## Ba2Re6S11 (R-3c)
r2SCAN results
EFG tensor eigenvalue V_zz for Ba: -5.36 ×10²¹ V/m²
quadrupole asymmetry parameter for barium: 0.00
size of the Ba NMR quadrupolar coupling C_Q: 30.6 MHz
maximum barium nuclear quadrupole resonance (NQR) frequency: 15.3 MHz
EFG tensor eigenvalue V_zz for Re: 9.68 ×10²¹ V/m²
quadrupole asymmetry parameter for rhenium: 0.64

## BaGa12Ge4 (No. 204)
r2SCAN results
EFG tensor eigenvalue V_zz for Ba: 0.00 ×10²¹ V/m²
EFG tensor eigenvalue V_zz for Ga: -5.94 ×10²¹ V/m²
quadrupole asymmetry parameter for gallium: 0.05
size of the Ga NMR quadrupolar coupling C_Q: 24.6 MHz
maximum gallium nuclear quadrupole resonance (NQR) frequency: 12.3 MHz
EFG tensor eigenvalue V_zz for Ge: 1.51 ×10²¹ V/m²